Simulation summary

DFT-PBEsol predicts that Ag6 As1 P1 Se8 in Pm, monoclinic has a volume of 23.7 Å3/atom.
PET-OMat-S (machine-learned potential) gives In_Au in Au1 Ca2 Pd3 Si4 in P-4m2, tetragonal (on 1 of 4 sublattice sites) a ΔE_sub of 0.98 eV.
DFT-HSE06 gives the (1 1 0) surface of Ga1 I5 Rb4 in I4, tetragonal (15.9 Å thick layer) a calculated minimum direct band gap of 4.039 eV.
DFT-r2SCAN predicts that Ca1 Ir1 O4 in P21/c, monoclinic has a density of states N(E) averaged over approximately EF ± 0.4 eV of 0.443 states/eV per atom, a spin polarization around the Fermi energy of 46.20 % and a maximum local spin moment of 0.416 Bohr magnetons.
mTASK predicts that a (111) film of La6In2N (about 12 Å thick (on the ordered crystal's own axes), with Ga for the outermost In) has an E_vac − EF of 2.16 eV.
DFT-HSE06 predicts that a sheet of SnHgSe2 in R3m (3 layers) (remark: doubtful: the run may have ended in a false, metastable or unconverged electronic or spin state) has an ionisation energy of 4.48 eV.
DFT-PBEsol gives neutral Va_Si (next to 3 C and 1 Ge) in ordered Si1.5Ge0.5C in C222, orthorhombic (periodic cell with 24 atoms) a mean outward displacement of first-shell atoms from the defect site of -0.432 Å and a displacement d_max of the most displaced host atom of 1.885 Å.
vdW-DF predicts that W substituting for Fe (site 1 of 2) in FeSi2 in Cmce (6.25% W) has a calculated HOMO-LUMO gap of 0.253 eV.
DFT-HSE06 predicts that Ag1 F5 K1 in C2/m, monoclinic has a calculated bandgap of 0.00 eV.
DFT-r2SCAN gives Lu4Zr3TiO14 in R-3m a formation enthalpy of -3.73 eV/atom.
r²SCAN+D3(BJ) gives neutral Va_Rh in Ge1 La2 Rh3 in R-3m, rhombohedral (periodic cell with 24 atoms) a density of states N(E) averaged over approximately EF ± 0.4 eV of 0.541 states/eV per atom.
PBEsol+DMFT gives Cr substituting for Mn in MnCoB2 in Pmc21 (25% Cr) a largest screened d-shell local moment in the paramagnetic phase of 0.864 Bohr magnetons and a max. d-shell μ_inst of 2.076 Bohr magnetons.
r²SCAN+SOC gives a neutral Pd vacancy (site 2 of 4) in YPd9In2 in P4/mmm (24-atom cell, from the pure elements) (remark: doubtful: it includes the strain energy of another functional's geometry) a formation energy E_f of 1.10 eV.
optB88-vdW predicts that ordered Zn0.625Cd0.375Te in P1, triclinic (remark: doubtful: it includes the strain energy of another functional's geometry) has an energy relative to the composition-weighted average of ZnTe and CdTe in their I4/m forms of 4.531 meV atom⁻¹.
MGGAC predicts that the (1 0 0) surface of Br1 O4 Rb1 in Pnma, orthorhombic (9.4 Å thick layer) has a calculated bandgap of 5.00 eV.
PET-OMAD-S (machine-learned potential) predicts that LaYAu2Ge2 in Imm2 has a Γ-point frequency of the computational cell's topmost phonon branch of 222.0 cm^-1.